Computed values

Q: What does WC give for a (11-20)-oriented surface of GeSi5C2 [P3m1] (8.4 Å thick) (remark: doubtful: it includes the strain energy of another functional's geometry)?
A: The specific surface energy is 0.67 J m-2.

Task: estimate the BEEF-vdW result for a neutral H interstitial in Ba3Cu3Si2 [R-3m] (32-atom cell).
Answer: DOS within ~0.4 eV of E_F 0.392 states/eV per atom

Q: What does LDA give for a (11-20)-oriented surface of VPbAsO6 [P312] (5.0 Å thick)?
A: The IP is 8.11 eV.

Task: estimate the TASK result for a free-standing 2D crystal of Pd2Se3 [Cmcm] (layer count 3).
Answer: E_vac − E_CBM 4.22 eV